DFT results

Bi3InO7 [C2221] by r2SCAN => ion-clamped dielectric constant (r²SCAN) 25.90
tetragonal Lu2Ba3O6 [I4/mmm, No. 139] by r2SCAN => ion-clamped dielectric constant (r²SCAN) 3.92
triclinic Sn7Ba16CS32 [P1, No. 1] by r2SCAN => ion-clamped dielectric constant (r²SCAN) 4.98
monoclinic Ga8Ag7TlO16 [C2/m, No. 12] by r2SCAN => ion-clamped dielectric constant (r²SCAN) 6.56
Ba2Si3O8 [P21] by r2SCAN => ion-clamped dielectric constant (r²SCAN) 2.68
AgZn2BO4 [Pmn21] by r2SCAN => ion-clamped dielectric constant (r²SCAN) 4.25
monoclinic C3H4O2N2 [C2/c, No. 15] by r2SCAN => ion-clamped dielectric constant (r²SCAN) 2.65
rhombohedral SnBi2S4 [R-3m, No. 166] by r2SCAN => ion-clamped dielectric constant (r²SCAN) 15.57
orthorhombic bismuth indate [Pna21, No. 33] by r2SCAN => ion-clamped dielectric constant (r²SCAN) 5.45
tetragonal BeCd4S5 [I-4, No. 82] by r2SCAN => ion-clamped dielectric constant (r²SCAN) 5.45
cubic TiHfBa2O6 [Fm-3m, No. 225] by r2SCAN => ion-clamped dielectric constant (r²SCAN) 5.04
AgCdInSe3 [C2221] by r2SCAN => ion-clamped dielectric constant (r²SCAN) 7.70
rhombohedral magnesium zirconium trioxide [R-3, No. 148] by r2SCAN => ion-clamped dielectric constant (r²SCAN) 3.87
monoclinic calcium gallogermanate [C2, No. 5] by r2SCAN => ion-clamped dielectric constant (r²SCAN) 3.32
SrTiN2 [P4/nmm] by r2SCAN => ion-clamped dielectric constant (r²SCAN) 7.26
tetragonal ZrKCs2OF5 [I4mm, No. 107] by r2SCAN => ion-clamped dielectric constant (r²SCAN) 2.33